Calculated properties

1. K4CdP2 (space group R-3m), on the lattice of K4CdAs2: WC calculated smallest direct gap 0.889 eV
2. SrZnOTe (space group P63mc), -0.75% biaxial strain in the (10-10) plane: r²SCANh calculated smallest direct gap 3.057 eV
3. CdHgBe5S7 (space group R3m): HSEsol calculated smallest direct gap 2.186 eV
4. Na2Li2HfO4 (space group C2/m): DFT (LDA) calculated smallest direct gap 3.370 eV